argutite (GeO2), F dopant on an O site by HSE06 → (1+/0) thermodynamic transition level above the valence band edge 3.71 eV, (1+/0) thermodynamic transition level below the conduction band edge 0.02 eV